DFT results

compound & system & functional & remark & thermochemical threshold at 0 K [eV] \\
\hline
reaction SiH2Br(g) + e⁻ → SiH2⁻(g) + Br(g) & - & r2SCAN-D4//ωB97X-D3(BJ) & not checked against measurements & 2.02 \\
gas-phase dissociative electron attachment e⁻ + ZrH(NHMe)3 → Zr(NHMe)3⁻ + H & - & PBE0-D3(BJ)//ωB97X-D3(BJ) & not checked against measurements & 2.96 \\
the gas-phase dissociative electron attachment e⁻ + SnH3(OiPr) → SnH2(OiPr)⁻ + H & - & PBE0-D3(BJ)//ωB97X-D3(BJ) & not checked against measurements & 0.86 \\
polar dissociation of an isolated CrF2 molecule to CrF⁺ and F⁻ by electron impact & - & PBE0-D3(BJ)//ωB97X-D3(BJ) & not checked against measurements & 9.91 \\
gas-phase ion-pair formation e⁻ + NiCp → Ni⁺ + Cp⁻ + e⁻ & - & ωB97M-V//ωB97X-D3(BJ) & not checked against measurements; unsure, as CCSD(T) disagrees & 8.65 \\
gas-phase ion-pair formation e⁻ + SiH2Me → SiHMe⁺ + H⁻ + e⁻ & - & ωB97M-V//ωB97X-D3(BJ) & not checked against measurements & 10.29 \\
gas-phase dissociative ionization e⁻ + SbCl2(SMe) → SbCl2 + SMe⁺ + 2 e⁻ & - & B2GP-PLYP-D3(BJ)//ωB97X-D3(BJ) & not checked against measurements & 11.66 \\
the gas-phase dissociative electron attachment e⁻ + SnF(NH2)2 → Sn(NH2)2⁻ + F & - & PBE0-D3(BJ)//ωB97X-D3(BJ) & not checked against measurements & 3.01 \\
gas-phase ion-pair formation e⁻ + Rh(MeCp)(CO) → Rh(CO)⁺ + MeCp⁻ + e⁻ & - & B2GP-PLYP-D3(BJ)//ωB97X-D3(BJ) & not checked against measurements; a ground state's spin is unsure & 9.54 \\
the gas-phase dissociative ionization e⁻ + Rh(hfac)(cod) → Rh(cod)⁺ + hfac + 2 e⁻ & cod: 1,5-cyclooctadiene, hfac: hexafluoroacetylacetonato & r2SCAN-D4//ωB97X-D3(BJ) & not checked against measurements & 10.75 \\
gas-phase dissociative ionization e⁻ + MoO(acac)2 → Mo(acac)2 + O⁺ + 2 e⁻ & acac: acetylacetonato & ωB97M-V//ωB97X-D3(BJ) & not checked against measurements & 19.88 \\
gas-phase dissociative ionization e⁻ + HfCp2(NH2) → HfCp2 + NH2⁺ + 2 e⁻ & - & PBE0-D3(BJ)//ωB97X-D3(BJ) & not checked against measurements; a ground state's spin is unsure & 15.52 \\
reaction AlH2(PH3)(g) + e⁻ → AlH2(g) + PH3⁺(g) + 2e⁻ & - & CCSD(T)//ωB97X-D3(BJ) & not checked against measurements & 10.38 \\
gas-phase ion-pair formation e⁻ + GeH2Ph → GeH2⁻ + Ph⁺ + e⁻ & - & r2SCAN-D4//ωB97X-D3(BJ) & not checked against measurements & 9.62 \\
the gas-phase dissociative electron attachment e⁻ + SiFI2 → SiI2⁻ + F & - & r2SCAN-D4//ωB97X-D3(BJ) & not checked against measurements & 3.00 \\
gas-phase dissociative electron attachment e⁻ + TiF2(NMe2) → TiF(NMe2)⁻ + F & - & PBE0-D3(BJ)//ωB97X-D3(BJ) & not checked against measurements & 5.95 \\
the gas-phase ion-pair formation e⁻ + BCl2(OMe) → BCl(OMe)⁺ + Cl⁻ + e⁻ & - & CCSD(T)//ωB97X-D3(BJ) & not checked against measurements & 8.19 \\
gas-phase dissociative electron attachment e⁻ + WCp → W⁻ + Cp & - & B2GP-PLYP-D3(BJ)//ωB97X-D3(BJ) & not checked against measurements; a ground state's spin is unsure; a structure keeps a stray imaginary mode & 2.78 \\
gas-phase dissociative ionization e⁻ + HfCl(NMe2)2 → Hf(NMe2)2 + Cl⁺ + 2 e⁻ & - & PBE0-D3(BJ)//ωB97X-D3(BJ) & not checked against measurements & 18.28 \\
gas-phase dissociative electron attachment e⁻ + Co(EtCp) → Co + EtCp⁻ & - & r2SCAN-D4//ωB97X-D3(BJ) & not checked against measurements & 1.17 \\
gas-phase dissociative ionization e⁻ + InMe(NH2)2 → InMe(NH2)⁺ + NH2 + 2 e⁻ & - & r2SCAN-D4//ωB97X-D3(BJ) & not checked against measurements & 9.20 \\
the gas-phase dissociative electron attachment e⁻ + S(OH) → S⁻ + OH & - & CCSD(T)//ωB97X-D3(BJ) & not checked against measurements & 1.17 \\
the gas-phase dissociative ionization e⁻ + SnMe3(OSiH3) → SnMe3 + SiH3O⁺ (rearranged) + 2 e⁻ & - & B2GP-PLYP-D3(BJ)//ωB97X-D3(BJ) & not checked against measurements & 10.58 \\
the gas-phase dissociative ionization e⁻ + IrCl(PF3)2 → Ir(PF3)2 + Cl⁺ + 2 e⁻ & - & B2GP-PLYP-D3(BJ)//ωB97X-D3(BJ) & not checked against measurements & 17.38 \\
the gas-phase dissociative electron attachment e⁻ + imidazole → C3H3N2⁻ (SMILES C1=CN=C[N]1) + H & - & r2SCAN-D4//ωB97X-D3(BJ) & not checked against measurements & 1.52 \\
gas-phase dissociative electron attachment e⁻ + GeMe3(NC4H8) → GeMe3⁻ + NC4H8 & ligand: pyrrolidino & B2GP-PLYP-D3(BJ)//ωB97X-D3(BJ) & not checked against measurements & 2.13 \\
gas-phase EI fragmentation of (LiCl)2 giving [LiCl]⁺ + LiCl + 2e⁻ & - & PBE0-D3(BJ)//ωB97X-D3(BJ) & not checked against measurements & 11.84 \\
the gas-phase dissociative ionization e⁻ + IrFCl → IrF⁺ + Cl + 2 e⁻ & - & PBE0-D3(BJ)//ωB97X-D3(BJ) & not checked against measurements & 13.49 \\
gas-phase dissociative ionization e⁻ + GaMe(nPr) → GaMe + nPr⁺ (rearranged) + 2 e⁻ & - & r2SCAN-D4//ωB97X-D3(BJ) & not checked against measurements & 8.48 \\
gas-phase dissociative ionization e⁻ + Al(MeCp)Me → Al(MeCp) + CH3⁺ + 2 e⁻ & - & r2SCAN-D4//ωB97X-D3(BJ) & not checked against measurements & 11.30 \\
reaction CF3Br(g) + e⁻ → CF2Br⁻(g) + F(g) & - & r2SCAN-D4//ωB97X-D3(BJ) & not checked against measurements & 2.93 \\
reaction IrO2(OH)2(g) + e⁻ → IrO2(OH)(g) + OH⁺(g) + 2e⁻ & - & PBE0-D3(BJ)//ωB97X-D3(BJ) & not checked against measurements & 14.68 \\